r2SCAN predicts that orthorhombic ZrNiSi₂ (space group #26) ((100) biaxial strain, ε = +1%) has an electronic density of states near the Fermi level (within about 0.2 eV) of 0.540 states/eV per atom, a strain energy of 2.653 meV atom⁻¹ and a mean in-plane stress (negative in compression) of 2.878 GPa.